With r2SCAN, we obtain for orthorhombic BrClO4Pb2Sb2 (Amm2) (ε_[001] = +0.8%, uniaxial) a longest Cl bond length in the first coordination shell of 3.787 Å and a ⟨ε_⊥⟩ of -0.153 %.
Calculations on monoclinic Cl (elemental chlorine) (P2_1/c) with r2SCAN+D3(BJ) yield a longest Cl bond length in the first coordination shell of 2.014 Å.
Calculations on monoclinic Cl3IPt (C2/m) (biaxial ε_∥ = -1.2%, (001) plane) with rVV10 yield a longest Cl bond length in the first coordination shell of 2.465 Å and an ε_⊥ (normal to the (001) plane) of 1.421 %.
Calculations on HgTl2PbCl4 (C2/m) (-2% biaxial strain in the (100) plane) with r2SCAN yield a longest Cl bond length in the first coordination shell of 3.194 Å and an ε_⊥ (normal to the (100) plane) of 3.348 %.
With r2SCAN+rVV10, we obtain for monoclinic Cl4GaSeTa (C2) (ε_[100] = -2%, uniaxial) a longest Cl bond length in the first coordination shell of 2.359 Å and a ⟨ε_⊥⟩ of 0.706 %.
With r2SCAN+D3(BJ), we obtain for monoclinic PbCl4 (tetrachloroplumbane) (C2/c) (under an applied pressure of 4.5 GPa) a longest Cl bond length in the first coordination shell of 2.386 Å and a relative change in volume ΔV/V_0 of -20.39 %.
With r2SCAN, we obtain for monoclinic Cl2HfI4K2 (C2/m) (ε_[001] = -2.4%, uniaxial) a longest Cl bond length in the first coordination shell of 2.429 Å and a ⟨ε_⊥⟩ of 0.740 %.
Calculations on orthorhombic BrCl2F4IK4 (Amm2) with r2SCAN yield a longest Cl bond length in the first coordination shell of 2.642 Å.
Calculations on InAlCl6 (C2) (+1% biaxial strain in the (001) plane) with HSE06+D3 yield a longest Cl bond length in the first coordination shell of 2.532 Å and an ε_⊥ (normal to the (001) plane) of -0.312 %.
With HSE06, we obtain for orthorhombic AgCl3Na2 (Immm) (biaxial ε_∥ = +2%, (001) plane) a longest Cl bond length in the first coordination shell of 2.871 Å and an ε_⊥ (normal to the (001) plane) of -1.724 %.
Calculations on triclinic ClLuMoO4 (P-1) (biaxial ε_∥ = +2%, (001) plane) with r2SCAN yield a longest Cl bond length in the first coordination shell of 2.691 Å and an ε_⊥ (normal to the (001) plane) of -1.722 %.
Calculations on orthorhombic Br3ClCs2Hg (Immm) (biaxial ε_∥ = +0.5%, (100) plane) with r2SCAN yield a longest Cl bond length in the first coordination shell of 2.751 Å and an ε_⊥ (normal to the (100) plane) of -0.377 %.